Computed values

crystal & space group & theory & remark & mixing energy relative to Hf$_3$ZrN$_4$ and Hf$_3$TiN$_4$ in the Pm$\bar{3}$m structure [meV atom⁻¹] \\
\hline
Hf$_6$ZrTiN$_8$ & Fm$\bar{3}$m, #225 & SCAN & doubtful: it includes the strain energy of another functional's geometry & -1.872 \\